{"compound": "Zr2AuGa3", "space_group": "R-3m", "method": "LDA (VWN)", "theoretical energy gap [eV]": 0.00}